Calculated properties

r2SCAN + Kubo-Greenwood on PBEsol geometries gives randomly distributed F interstitials in CuAl2 in I4/mcm, #140 (concentration of 6.2 per 100 host sites, no thermal vibrations, isotropic average) (remark: not checked against measurements) a residual resistivity of 22.2 μΩ cm and a residual resistivity per defect concentration of 3.6 μΩ cm per % of sites.